{"formula": "hafnium dioxide (HfO2)", "sg": "Pca21", "case": "Y substitutional on Hf paired with a Sr substitutional on Hf, charge 0, spin 1/2, about C1 symmetry, nucleus: Sr with 8 O at 2.33 to 2.86 Å, part of the defect, 2.47 Å from the atom with the most spin", "xc": "r2SCAN on HSE06 geometries", "remark": "a lower, rearranged state exists; the electron may be partly the host's own", "⁸⁷Sr quadrupolar coupling constant C_Q [MHz]": -87.9, "integrated spin magnetization in the atom's Voronoi volume [electrons]": 0.000}
{"formula": "ordered Hf0.5Zr0.5O2", "sg": "Pc", "case": "Sr substitutional on Hf paired with a C substitutional on O, polar orthorhombic phase, Hf and Zr in alternate (001) planes, charge +1, spin 1/2, on the O site with 2 Hf and 2 Zr at a mean 2.19 Å, about C1 symmetry, nucleus: Sr with 7 O at 2.26 to 3.08 Å, part of the defect, 3.13 Å from the atom with the most spin", "xc": "DD-PBE0 on HSE06 geometries", "remark": "this charge is never the stable one", "⁸⁷Sr quadrupolar coupling constant C_Q [MHz]": 103, "integrated spin magnetization in the atom's Voronoi volume [electrons]": -0.001}